reduced-density amorphous InGaZnO4 (ρ = 4.75 g cm⁻³), O atom (bonded to 1 In, 1 Ga and 1 Zn; 3.59 Å from the defect) at interstitial H (charge +1; as a hydroxyl; nearest metals Zn at 2.4 Å, Zn at 2.4 Å, Ga at 2.7 Å, In at 2.9 Å and Zn at 3.4 Å) | LAK on r²SCAN geometries (remark: such values missed their lab check; a learned potential made the glass) | ¹⁷O quadrupolar coupling constant C_Q: 3.78 MHz